{"formula": "GaSb (gallium(III) antimonide)", "xc": "revPBE", "bulk modulus [GPa]": 41, "observed": "bulk modulus = 56.14 GPa (298 K, isothermal)"}